Q: What does DFT-PBE give for BiSr₂AsO₆ in I4/m (under biaxial strain of -3% in the (001) plane)?
A: The strain perpendicular to the (001) plane is 2.279 %.